{"compound": "amorphous SiO2 with 4.1 OH per nm²", "system": "tetrakis(ethylmethylamido)hafnium adsorbed on a full inhibitor layer of trimethoxy(propyl)silane (bound by Si(nPr)(OMe)3 + H* → SiC5H13O2* + CH4O; 2.8 per nm²), less one molecule per cell,, 1.45 nm² cell, gas at 10 Pa", "method": "transition-state theory on optB88-vdW//r²SCAN+rVV10", "remark": "not checked against measurements; crowded by its periodic images; one patch of a glass that a learned potential made; the slab has a lower form; with estimated vibrations", "log10 of the equilibrium fractional coverage by the intact molecule, ignoring reactions (250 °C)": -1.7}